DFT results

lanthanum monoselenide (LaSe), (110) film, approx. thickness 8 Å, Pb instead of the outermost La / optB88-vdW / work function Φ 3.7 eV
Mn2P2As3Cl3 [P31m], sheet, 2 layers / PBE (remark: doubtful) / work function Φ 5.8 eV
tetragonal SnCuO2 [No. 99], sheet, 2-layer / r2SCAN (remark: doubtful) / work function Φ 5.3 eV
monoclinic Si3GeC2 [No. 9], (010) slab, 5.1-Å-thick slab / HSE06 / work function Φ 5.3 eV
iron(II) sulfide (FeS), sheet / LDA / work function Φ 4.8 eV
FeCo2 [Cmcm], (001) surface, 10.2 Å film / vdW-DF-cx / work function Φ 4.8 eV
In [P63/mmc], (0001) surface, 19.0 Å film / rSCAN / work function Φ 4.0 eV; vs observed: In (tetragonal, In type, I4/mmm): work function 4.08 eV
AgCuSn [I4/mmm], (001) surface, 12.8 Å film / PBE / work function Φ 4.3 eV
cubic W3Ni [No. 221], (111) slab, 8.9-Å-thick slab / PBEsol / work function Φ 5.1 eV
hexagonal hafnium nitride (HfN) [No. 194], (10-10) slab, 5.5-Å-thick slab / rVV10 / work function Φ 4.2 eV; vs observed: HfN (Fm-3m): work function 3.7 eV
Hf3CN2 [P-3m1], (10-10) surface, 11.0 Å film / PBE / work function Φ 3.8 eV
body-centered cubic gold, (001) slab, 14.9-Å-thick slab / revPBE / work function Φ 4.8 eV; vs observed: Au (fcc, Fm-3m): work function 5.47 eV (single crystal, (001) face)
cubic iron monoaluminide (FeAl) [No. 221], (110) slab, 8.3-Å-thick slab / r2SCAN (remark: doubtful) / work function Φ 4.6 eV
vanadium dioxide (VO2), (100) film, approx. thickness 11 Å, Se instead of the outermost O / PBEsol / work function Φ 5.1 eV
monoclinic NiCoB2 [No. 11], (001) slab, 10.7-Å-thick slab / r2SCAN / work function Φ 4.6 eV
orthorhombic Ni2GaBi [No. 31], (100) slab, 6.1-Å-thick slab / PBE / work function Φ 4.4 eV